chlorinated rutile TiO2(110), with 2.6 terminal Cl and 2.6 bridging Cl per nm² was studied in HSE06//r²SCAN+rVV10 (remark: this level lies at the slab's back; a thin slab's edges, which may be those of its other face), where its E_CBM − E_vac equals -5.75 eV.